PbF4 (I4/mmm, No. 139) by PBE+D3(BJ) => lowest optical phonon at the zone centre (negative if imaginary) 108.7 cm⁻¹, mean electronic relative permittivity 3.016, long-wavelength refractive index (mean over directions) 1.737
cubic Laves phase CaPt2 by DFT (r2SCAN) => lowest optical phonon at the zone centre (negative if imaginary) 71.27 cm⁻¹
hexagonal WSi2, biaxially strained by -4.5% in the (0001) plane, cell otherwise fixed by MACE-MPA-0+D3(BJ) (machine-learned potential) => lowest optical phonon at the zone centre (negative if imaginary) 148.6 cm⁻¹
LiMgP (P4/nmm) by PET-OMat-S (machine-learned potential) => lowest optical phonon at the zone centre (negative if imaginary) 159.6 cm⁻¹
TiSn3S4Se4 (Cm, No. 8) by PET-OMAD-S (machine-learned potential) => lowest optical phonon at the zone centre (negative if imaginary) 46.66 cm⁻¹
Ba4Sb3 (I-43d, No. 220) by SevenNet-0 (machine-learned potential) => lowest optical phonon at the zone centre (negative if imaginary) 29.58 cm⁻¹
L10 FePt (P4/mmm) by EAM (force field) => lowest optical phonon at the zone centre (negative if imaginary) 160.7 cm⁻¹
Ge (Ia-3), at 4 GPa by DFT (LDA) => lowest optical phonon at the zone centre (negative if imaginary) 69.15 cm⁻¹
ordered InP0.5As0.5 (P-4m2, No. 115), P = 1 GPa by GFN1-xTB (tight binding) => lowest optical phonon at the zone centre (negative if imaginary) 25.47 cm⁻¹
ordered Si0.5Ge0.5 (R-3m, No. 166) by GFN1-xTB (tight binding) => lowest optical phonon at the zone centre (negative if imaginary) 64.67 cm⁻¹
L12 VPt3 by PET-OMat-S (machine-learned potential) => lowest optical phonon at the zone centre (negative if imaginary) 104.6 cm⁻¹
ZnIn2S4 (I-4, No. 82) by PET-OMAD-S (machine-learned potential) => lowest optical phonon at the zone centre (negative if imaginary) 79.43 cm⁻¹
Mg2PdZn (P4/mmm, No. 123), +1% axial strain in the [001] direction by PET-OMat-S (machine-learned potential) => lowest optical phonon at the zone centre (negative if imaginary) 97.27 cm⁻¹
wurtzite InSb (P63mc) by revPBE => lowest optical phonon at the zone centre (negative if imaginary) 29.49 cm⁻¹
ε-FeSi (P213), +2% biaxial strain in the (111) plane by DFT (PBE) => lowest optical phonon at the zone centre (negative if imaginary) 202.4 cm⁻¹
wurtzite CdTe (P63mc, No. 186) by PBE+D3(BJ) => lowest optical phonon at the zone centre (negative if imaginary) 24.26 cm⁻¹